crystal & space group & system & theory & remark & result \\
\hline
InAlSb$_2$ & Cm, No. 8 & +0.5% biaxial strain in the (100) plane & DFT (PBE) & - & maximum distance from In to its first-shell neighbors 3.840 Å; strain perpendicular to the (100) plane -0.415 % \\
KHF$_2$ & I4/mcm, No. 140 & -0.75% uniaxial strain along [100] & DFT (r2SCAN) & doubtful & m$_h$* (harmonic average over directions) 4.724 m_0 \\
Ru5Ni & P-6m2 & - & SevenNet-0 (machine-learned potential) & - & arithmetic mean of the Voigt and Reuss shear moduli 26.20 GPa; Hill-averaged Young's modulus 76.23 GPa; stiffness matrix element C11 302.4 GPa; stiffness matrix element C12 265.8 GPa; stiffness matrix element C13 260.1 GPa; stiffness matrix element C33 359.9 GPa \\
Mn3Cu3Sn2 & P4mm & - & DFT (PBEsol) & - & density of electronic states g(E) within roughly 0.2 eV on either side of the Fermi level 0.668 states/eV per atom; degree of spin polarisation around E$_F$ -18.20 %; max. atomic spin moment m$_s$ 2.823 Bohr magnetons \\
cubic PbTiO$_3$ & - & started as Pmmm & revPBE & - & total energy with respect to the Pm$\bar{3}$m structure 0.00 meV atom⁻¹ \\
Al$_2$PAs & R3m, No. 160 & at 2 GPa & DFT (PBE) & - & unit cell dimension a 3.937 Å; lattice parameter c 19.30 Å; density 3.074 g/cm³; average nearest-neighbour interatomic distance 2.390 Å; distance from aluminum to the closest atom in its first coordination shell 2.368 Å; maximum distance from Al to its first-shell neighbors 2.454 Å \\
CdMg$_3$S$_2$Se$_2$ & Cmm2, No. 35 & - & DFT (PBEsol) & - & unit cell dimension a 8.244 Å; b-axis lattice constant 8.255 Å; lattice parameter c 5.826 Å; density 3.412 g/cm³; average nearest-neighbour interatomic distance 2.495 Å \\
Sr$_2$ZrNbO$_6$ & P4/mmm, No. 123 & - & WC & - & density of electronic states g(E) within roughly 0.2 eV on either side of the Fermi level 0.209 states/eV per atom \\
AlBN$_2$ & Pmm2, No. 25 & at 1 GPa & r²SCAN+D3(BJ) & - & m$_e$* 0.47 m_0 \\
W$_3$VS$_7$Se & P3m1, No. 156 & - & DFT (PBEsol) & - & density of electronic states g(E) within roughly 0.4 eV on either side of the Fermi level 0.169 states/eV per atom; degree of spin polarisation around E$_F$ -17.39 %; max. atomic spin moment m$_s$ 0.791 Bohr magnetons \\
Ba$_3$ZrTi$_2$O$_9$ & Pmm2, No. 25 & +3.38% shear strain between [010] and [100] & HSEsol & doubtful: the cell may not be fully relaxed & calculated min. direct gap 3.901 eV \\
HfZr$_2$S$_3$Se$_3$ & P3m1, No. 156 & -4.5% uniaxial strain along [11-20], other dimensions held & hybrid DFT (HSE06) & - & calculated energy gap 0.67 eV \\